DFT (PBEsol) predicts that Ni6InSn2 (space group No. 12) has a mean first-shell distance ⟨R⟩ for the Ni site of 2.641 Å.